First-principles data

Measurements on ZnS (phase not stated) find an ionisation energy of 7.6 eV.
Q: What does HSE06 hybrid DFT give for the (11-20) surface of ZnS (space group P3m1) (ending in ZnS over ZnS, from the bulk band edges)?
A: The ionization potential (IP) is 6.78 eV.